| Crystal | Space group | Case | Method | Remark | Result |
|---|---|---|---|---|---|
| gaseous Be(OH)⁻ | - | singlet, anion of: hydroxoberyllium | ωB97X-D3(BJ) | - | Be–O distance 1.476 angstrom |
| aqueous Si-H hydrolysis of the SiGe model cluster Si(GeH3)2(OH)-H by H2O | - | +3 explicit H2O, pure H2O, direct, no adduct, not the lowest path found | LC-ωPBE-D3(BJ)/SMD//B3LYP-D4 | this method missed its lab check | Gibbs free energy of activation ΔG‡ at 25 °C for the greatest climb from the reactants or any previously reached minimum 109.5 kJ/mol |
| monoclinic ZrO2 | P21/c | Re on Zr's site, net spin 2 μB at charge +1 and 3 μB at charge 0 | r2SCAN | a lower electronic state was found; such barriers missed their lab check, and real ones can be far lower | Marcus barrier for electron capture in charge state +1 0.02 eV |
| V_OH defect (one H inside an O vacancy) in a-In-Ga-Zn-O with In:Ga:Zn = 1:3:6 | - | Zn–H–In bridge in charge state -1, Zn–H 1.65 Å, H–In 1.92 Å, min. H···O separation 2.50 Å | r2SCAN | a learned potential made the glass; this method's wavenumbers just missed their lab check | highest-frequency H vibrational mode (harmonic) 1688 cm⁻¹; QB(H) -0.49 e |
| two-atom system of uncharged Ga and Pt in free space | - | lowest-energy electronic solution found, vs. two non-interacting atoms | scalar-relativistic Hartree-Fock | not checked against measurements; lacks spin-orbit coupling, which matters here | V(r = 1 Å) 188.2 eV; V(r = 1.1 Å) 120.1 eV; V(r = 1.2 Å) 75.83 eV; V(r = 1.3 Å) 47.39 eV; V(r = 1.4 Å) 29.22 eV; V(r = 1.5 Å) 17.61 eV |
| W adatom on Si/W-terminated W5Si3-type W5Si3(101) | - | bulk-truncated surface | RPBE | the same calculation in r2SCAN missed its lab check on pure metals' adatoms; its lowest form is W on Si's site plus Si adatom; a lower path may exist; uses lower magnetic states in which it wasn't relaxed; another, rearranged cut of this plane is lower; this ideal face wouldn't be stable in equilibrium; the path runs obliquely to this direction | Em across [-1-11] (from the lowest metastable state on the path) 1.85 eV; transition-state energy relative to the unreconstructed defect for migration perpendicular to [-1-11] 1.85 eV |
| wurtzite zinc oxide | - | vacancy–N complex (VZn–NO), charge -2, spin 1/2, about Cs symmetry, nucleus: O with 4 Zn at 1.95 to 1.99 Å, 3.26 Å from the atom with the most spin, mean of 2 alike | HSE06 | - | oxygen-17 hyperfine interaction tensor eigenvalue closest to zero 2.11 MHz; oxygen-17 hyperfine interaction tensor eigenvalue with the middle absolute value 2.53 MHz; principal component of A(¹⁷O) with the largest absolute value 2.62 MHz; core contribution to the ¹⁷O Fermi contact term -0.13 MHz |
| gas-phase ligand exchange Ti(N(CH3)2)4 + BH3 → TiH(N(CH3)2)3 + BH2N(CH3)2 | - | - | PBE0-D3(BJ)//ωB97X-D3(BJ) | not checked against measurements | 298 K enthalpy of the transition structure for elementary step 2 of 2 on the singlet PES relative to infinitely separated reactants -89.4 kJ/mol |
| the gas-phase dissociative ionization e⁻ + FeBr → Fe⁺ + Br + 2 e⁻ | - | - | CCSD(T)//ωB97X-D3(BJ) | not checked against measurements; includes a large, rough spin-orbit shift; a ground state's spin is unsure | minimum energy thermochemically required for the reaction at 0 K 10.70 eV |
| interstitial H in amorphous InGaZnO4 of low density (4.75 g/cm³) | - | Fermi level at the conduction band minimum, against ½H2 | HSE06 | a learned potential made the glass; the activation energy is too high, to judge by measurements | standard deviation among samples of the sum E_f(most stable site) + long-range Em, charge +1 0.10 eV |
| the reaction MoF6* + AlH2* → MoF5* + AlH2F* on Mo(110) | - | - | harmonic transition-state theory on RPBE//rev-vdW-DF2 | a lower path, on which other bonds change too, may exist; only an estimate, as no saddle converged | log10 of the reverse rate constant in s⁻¹ at 300 °C, per site at unit coverages -9.8 |
| bare, unpassivated NiSi(010) (space group No. 62, Pnma setting, b shortest) | - | N atom (bonded to 2 C and Si; one of 2 alike) of intact adsorbed SiH(NMe2)3, surface concentration Γ = 0.89 nm⁻² | r2SCAN ΔSCF on r2SCAN+rVV10 geometries | its lab check passed, but had no case like this; the thin slab distorts; the surface is metastable, as it has a lower form; at best metastable, as a reacted form is lower; the hole is probably overscreened in this small cell | N 1s binding energy (referenced to the Fermi level, calibrated to one measured line) 398.84 eV |
| α-NaHg | - | r2SCAN-relaxed structure, c < a < b | HSE06 | - | average Fermi velocity 9.82 ×10⁵ m/s |
| monoclinic HfO2 | P21/c | F on O's site next to interstitial N, charge +1, spin 1/2, on the O site with 3 Hf at a mean 2.08 Å, about C1 symmetry, nucleus: O with 1 N at 1.39 Å and 3 Hf at 2.16 to 2.31 Å, 1.39 Å from the atom with the most spin | r2SCAN on HSE06 geometries | this charge is never the stable one; in a test radical the isotropic part was over 25% off the all-electron value | isotropic part of the ¹⁷O hyperfine tensor -30.7 MHz; ¹⁷O axial hyperfine parameter b with A∥ = a + 2b -32.5 MHz |
| gas-phase reaction IrCp(CO)(thf) → IrCp(CO) + THF | - | thf: tetrahydrofuran | PBE0-D3(BJ) | - | d(Ir-O) to the leaving ligand in the reactant 2.136 angstrom; overall Wiberg-Mayer bond order between the leaving ligand and the rest of the complex 0.29; relaxed force constant of the breaking bond 140 N/m; QTAIM charge of the leaving ligand in the reactant 0.10 e; unrelaxed electronic dissociation energy 133 kJ/mol |
| borophosphosilicate glass with three B and two P to 14 Si (modelled as Si28B6P4O75) | - | reaction P=O + NH3 → P(NH2)-OH of one molecule with one P=O bond, at one 1.45 Å bond picked for a low transition state, with the attacked P bonded to O at 1.45, O at 1.56, O at 1.57 and O at 1.58 Å, and the double bond's O to P at 1.45 Å, the 1st of 2 such | PBE0-D3(BJ) on r2SCAN+rVV10 geometries | the same calculation in r2SCAN+rVV10 missed its lab check on reaction energies; the glass is a bond-switching model | energy of the product minus that of the free molecule plus the empty glass 0.42 eV |